Crystal  Symmetry  Functional  Remark  Result
Ag3Sc3Zr2  Immm, orthorhombic  r2SCAN meta-GGA  -  single-crystal elastic constant C44 12.0 GPa; single-crystal elastic constant C55 51.6 GPa; single-crystal elastic constant C66 37.6 GPa
lead chlorocarbonate (Pb2(CO3)Cl2)  P4/mbm, tetragonal  r2SCAN meta-GGA  -  single-crystal elastic constant C11 74.2 GPa; single-crystal elastic constant C12 41.0 GPa; single-crystal elastic constant C13 24.3 GPa; single-crystal elastic constant C33 88.5 GPa; single-crystal elastic constant C44 11.1 GPa; single-crystal elastic constant C66 25.8 GPa
B2Ir5Mg2Ti  P4/mbm, tetragonal  r2SCAN meta-GGA  -  single-crystal elastic constant C11 374 GPa; single-crystal elastic constant C12 176 GPa; single-crystal elastic constant C13 141 GPa; single-crystal elastic constant C33 481 GPa; single-crystal elastic constant C44 118 GPa; single-crystal elastic constant C66 110 GPa
NbRhTa6  Amm2, orthorhombic  r2SCAN meta-GGA  -  single-crystal elastic constant C44 74.8 GPa; single-crystal elastic constant C55 82.6 GPa; single-crystal elastic constant C66 84.6 GPa
AsPSr2Zn  Cmc21, orthorhombic  r2SCAN+rVV10  -  single-crystal elastic constant C11 113 GPa; single-crystal elastic constant C12 32.8 GPa; single-crystal elastic constant C13 31.2 GPa; single-crystal elastic constant C22 75.9 GPa; single-crystal elastic constant C23 36.9 GPa; single-crystal elastic constant C33 73.7 GPa
Ir2GaB  Cmcm  r2SCAN meta-GGA  elastically unstable  single-crystal elastic constant C11 447 GPa; single-crystal elastic constant C12 215 GPa; single-crystal elastic constant C13 127 GPa; single-crystal elastic constant C22 352 GPa; single-crystal elastic constant C23 160 GPa; single-crystal elastic constant C33 567 GPa
YSc3As4  Cmmm  r2SCAN meta-GGA  -  single-crystal elastic constant C44 47.6 GPa; single-crystal elastic constant C55 82.5 GPa; single-crystal elastic constant C66 47.8 GPa
CaSnSr  Pnma, orthorhombic  r2SCAN meta-GGA  -  single-crystal elastic constant C44 25.7 GPa; single-crystal elastic constant C55 20.2 GPa; single-crystal elastic constant C66 27.5 GPa
MgVRhIr  P4mm  r2SCAN meta-GGA  -  single-crystal elastic constant C11 325 GPa; single-crystal elastic constant C12 98.5 GPa; single-crystal elastic constant C13 146 GPa; single-crystal elastic constant C33 181 GPa; single-crystal elastic constant C44 109 GPa; single-crystal elastic constant C66 90.1 GPa
Ga4NiSc  Cmcm, orthorhombic  r2SCAN meta-GGA  -  single-crystal elastic constant C44 48.3 GPa; single-crystal elastic constant C55 65.4 GPa; single-crystal elastic constant C66 47.2 GPa
Ag4La3Si4  Immm, orthorhombic  r2SCAN meta-GGA  -  single-crystal elastic constant C44 58.8 GPa; single-crystal elastic constant C55 41.2 GPa; single-crystal elastic constant C66 47.6 GPa
Fe6O34P8Rb7Sm  P-1, triclinic  r2SCAN+U  -  single-crystal elastic constant C45 -2.1 GPa; single-crystal elastic constant C46 4.8 GPa; single-crystal elastic constant C56 1.9 GPa